DFT results

r²SCAN run on rhombohedral Li2Ca3Mg4C6P5 in R3m finished: bulk modulus = 79 GPa
r²SCAN run on BaTiHO2 in P4/mmm finished: bulk modulus = 127 GPa